Calculated properties

| formula | case | theory | remark | quadrupole coupling C_Q of ¹¹⁵In [MHz] | field-gradient asymmetry η |
|---|---|---|---|---|---|
| melt-quenched amorphous InGaZnO4 (quench rate 270 K/ps) | In atom (bonded to 5 O at 2.03 to 2.42 Å), quenched, defect-free, sample ID 3 | DFT-r2SCAN | such values missed their lab check, which had only other elements; a learned potential made the glass | 235 | 0.56 |